Simulation summary

When B2 Mo2 Ta1 (space group P4/mbm, tetragonal) ((001) plane strained biaxially by +0.8%) is calculated with DFT-PBEsol, the density of states within about 0.2 eV of the Fermi energy is 0.514 states/eV per atom, the strain energy E_s is 2.888 meV per atom and the ⟨σ_∥⟩ (tension positive) is 4.767 GPa.
When CoPt3Ni4 (space group C2/m) is calculated with SevenNet-l3i5 (machine-learned potential), the lowest zone-center optical phonon frequency (negative if imaginary) is 64.85 cm⁻¹.